MoO2Cl2 adsorbed on a full inhibitor layer of acetic acid (bound by AcOH + OH* → C2H3O2* + H2O; 3.4 per nm²), less one molecule per cell, on a-SiO2 with an OH site density of 4.1 sites/nm² (surface cell area 1.45 nm², p = 10 Pa) was studied in transition-state theory on rev-vdW-DF2//r²SCAN+rVV10 (remark: not checked against measurements; one patch of a glass that a learned potential made; the slab has a lower form; with estimated vibrations), where its base-10 logarithm of the equilibrium fractional coverage of the intact adsorbate at 400 °C, without reactions equals -8.8.